With PBEsol, we obtain for Sr2GeO4 (strontium orthogermanate) (Cmce) (on the lattice of Sr2SnO4) a bulk modulus of 51 GPa.
With r²SCAN, we obtain for V2CrCo9 (P4/mmm) a bulk modulus of 282 GPa.
Calculations on BiInF6 (R-3) with GAM (remark: doubtful: it relaxed to a cell whose proportions differ from the given one's by over 8%) yield a bulk modulus of 10 GPa.
With EAM (force field), we obtain for Fe3Co2Pt (P-3m1) a bulk modulus of 229 GPa.